YMg4Pd2 [P4_2/mnm] was studied in r2SCAN, where its nearest neighbours (Mg–Pd) equals 2.72 Å and its nearest neighbours (Y–Pd) equals 2.97 Å.
BaTbMn2O6 [P2_1/c] was studied in r2SCAN+U, where its energy of formation equals -2.75 eV per atom.
Within r2SCAN, CaAgBiS3 [P2_1/m] is found to have a hole mass (along b) of 0.50 m_e and a hole mass (at 3° from a) of 11 m_e.
Within r2SCAN, BaNi5Si2 [Immm] is found to have a mean Bader basin volume (Ba) of 22.9 Å³, a mean Bader basin volume (Ni) of 14.3 Å³ and a mean Bader basin volume (Si) of 12.7 Å³.
Within r2SCAN+rVV10, C8H10I2 [C2/c] is found to have a mean Bader basin volume (C) of 10.0 Å³, a mean Bader basin volume (H) of 7.1 Å³ and a mean Bader basin volume (I) of 45.3 Å³.
Ni14CuSn [Amm2] was studied in r2SCAN, where its states at the Fermi level per eV per atom of its element (Ni 3d) equals 1.16, its states at the Fermi level per eV per atom of its element (Cu 3d) equals 0.14, its states at the Fermi level per eV per atom of its element (Sn 5s) equals 0.064 and its states at the Fermi level per eV per atom of its element (Sn 5p) equals 0.21.
OsOBrCl [Imm2] was studied in HSE06, where its computed least direct gap equals 1.87 eV.
thiospinel Ni2CoS4 [Fd-3m] was studied in r2SCAN, where its field gradient Vzz (Ni) equals -1.99 ×10²¹ V/m², its field gradient's asymmetry (Ni) equals 0.00, its quadrupole coupling size (Ni) equals 7.78 MHz, its highest NQR line (Ni) equals 3.89 MHz, its field gradient Vzz (Co) equals 0.00 ×10²¹ V/m² and its field gradient Vzz (S) equals -0.55 ×10²¹ V/m².
AuCrSnSe3 [Cmcm] was studied in r2SCAN, where its bulk modulus equals 53 GPa.
K4U3O10 [Cmmm] was studied in r2SCAN+U, where its computed band gap equals 1.33 eV.
Within r2SCAN, the 119Sn Mössbauer spectrum of LaIrSn2 [Immm] is found to have a mean isomer shift against CaSnO3 or SnO2 of 1.84 mm/s.
CaZn2 [P6/mmm] was studied in r2SCAN, where its volume equals 21.5 Å³ per atom.
Within r2SCAN, Hf2Ni2Ga [P4/mbm] is found to have an absorption of a small sphere in water (400 to 700 nm) of 14 μm²/μm³ and an absorption of a small sphere in water (700 to 1350 nm) of 4.3 μm²/μm³.
NaCaAlF6 [P321] was studied in HSE06, where its computed band gap equals 9.58 eV.
Sr3CaTi4O12 [C2] was studied in r2SCAN, where its electron mass (along [10−1]) equals 0.55 m_e, its electron mass (along [101]) equals 1.2 m_e and its electron mass (along b) equals 1.2 m_e.
Within r2SCAN, LaAgZn [Imm2] is found to have a computed band gap of 0.00 eV.
La12Co6Pt [Im-3] was studied in r2SCAN, where its largest spin moment within a sphere equals 1.06 μB.
Within r2SCAN, Pd3Au4Zn2 [C2/m] is found to have a permittivity at 633 nm (ε1) of -7.9 and a permittivity at 633 nm (ε2) of 17.
NiInZrS3 [P2_1/m] was studied in r2SCAN, where its states at the Fermi level equals 0.32 per eV per atom.
C18H18N4NiO6 [P-1] was studied in r2SCAN+rVV10 shifted to the HSE06 gap, where its onset of direct absorption at 1 per μm equals 3.55 eV, its computed onset above band gap equals 0.13 eV, its onset of direct absorption at 10 per μm equals 5.22 eV, its direct absorption at 589 nm equals 0.00 per μm and its efficiency of an ideal solar cell 0.5 μm thick by direct absorption equals 0.9 %.
Ac3SnN [Pm-3m] was studied in r2SCAN+rVV10, where its reflectance (450 nm) equals 47 %, its reflectance (550 nm) equals 45 %, its reflectance (633 nm) equals 51 % and its reflectance (650 nm) equals 50 %.
Within r2SCAN, YNi2Sn [Pmma] is found to have a permittivity at 633 nm (ε1) of -3.7 and a permittivity at 633 nm (ε2) of 18.
Within r2SCAN, Y3Co5B2 [P4/mbm] is found to have an energy of formation of -0.20 eV per atom.
Ag2Cr3SbS8 [R-3m] was studied in HSE06, where its computed least direct gap equals 0.39 eV and its computed band gap with spin-orbit coupling equals 0.38 eV.